[r²SCAN+rVV10] Ru(0001) (clean surface), surface Ru atom (bonded to 9 Ru, and to N and Hf of the adsorbate; 0.1 Å above the adsorbate-free surface's top heavy atom; one of 2 alike) beside the adsorbed product of the step Hf(NMe2)4 → Hf(NMe2)3* + NMe2*, θ = 0.99 nm⁻² (remark: the product may have lower forms): shortest bond length Ru-Ru = 2.63 Å, longest bond length Ru-Ru = 2.87 Å, bond length Ru-N (to the adsorbate) = 2.24 Å, bond length Ru-Hf (to the adsorbate) = 2.85 Å